Simulation summary

* aluminium antimonide (AlSb) (No. 216), neutral point defect Sb_Al, 32-atom simulation cell, Al-rich chemical potentials: SevenNet-l3i5 (machine-learned potential) formation enthalpy 1.8 eV
* Pd2Au3 (C2/m), (100) surface, 8.1 Å film: DFT-PBEsol surface energy per unit area 1.6 J/m^2